Compound  Space group  System  Functional  γ_surf [J/m2]
CuZrP2(100)  P4/nmm  8.9 Å film  r2SCAN meta-GGA  1.47